| crystal | symmetry | case | method | directionally averaged κL at 300 K from the r2SCAN phonon BTE with one element's mass altered [W m-1 K-1] | maximum directional κL at 300 K from the r2SCAN phonon Boltzmann transport equation with one element's mass modified [W m-1 K-1] | smallest principal component of the lattice thermal conductivity tensor at 300 K from the Boltzmann transport equation with r²SCAN and a modified mass for one element [W m-1 K-1] | κ_lat anisotropy ratio (max/min) at 300 K from the r2SCAN phonon BTE with mass substitution on a single element | direction-averaged κL at 300 K without isotope scattering (r2SCAN phonon BTE, modified atomic mass for one element) [W m-1 K-1] | mean relative phonon linewidth at 300 K (BTE, r2SCAN, one element's mass changed) [%] |
|---|---|---|---|---|---|---|---|---|---|
| rhombohedral BaAl2Ge2O8 | R-3, #148 | temperature: 300, mass of: Ba, mass: 48.0 | Boltzmann equation in r2SCAN, with Ba's mass set to 48 | 4.62 | 6.02 | 1.83 | 3.29 | 4.65 | 2.1 |
| orthorhombic yttrium orthoaluminate | - | temperature: 300, grain: 20, mass of: Y, mass: 27.0 | Boltzmann equation in r2SCAN, with Y's mass set to 27 | 15.31 | 16.92 | 13.49 | 1.25 | 15.34 | 1.0 |
| rhombohedral KIrS2 | R-3m, #166 | temperature: 300, mass of: K, mass: 85.5 | Boltzmann equation in r2SCAN, with K's mass set to 85.5 | 10.90 | 14.61 | 3.50 | 4.17 | 11.15 | 0.8 |
| orthorhombic ordered NaBeAs0.5P0.5 | Pmmn, #59 | temperature: 300, mass of: As, mass: 31.0 | Boltzmann equation in r2SCAN, with As's mass set to 31 | 12.64 | 17.18 | 4.58 | 3.75 | 12.64 | 1.0 |
| cubic Au3TaTe4 | P-43m, #215 | temperature: 300, mass of: Au, mass: 107.9 | Boltzmann equation in r2SCAN, with Au's mass set to 107.9 | 1.94 | 1.94 | 1.94 | 1.00 | 1.95 | 3.7 |
| RbScS2 | R-3m | temperature: 300, mass of: Rb, mass: 23.0 | Boltzmann equation in r2SCAN, with Rb's mass set to 23 | 6.57 | 7.65 | 4.42 | 1.73 | 6.63 | 1.3 |
| orthorhombic Ra2WO5 | Pna2_1, #33 | temperature: 300, mass of: W, mass: 96.0 | Boltzmann equation in r2SCAN, with W's mass set to 96 | 1.38 | 2.02 | 0.97 | 2.07 | 1.39 | 3.6 |
| orthorhombic BeRh2O4 | Pnma, #62 | temperature: 300, grain: 20, mass of: Be, mass: 24.3 | Boltzmann equation in r2SCAN, with Be's mass set to 24.3 | 66.20 | 71.18 | 60.72 | 1.17 | 66.45 | 0.4 |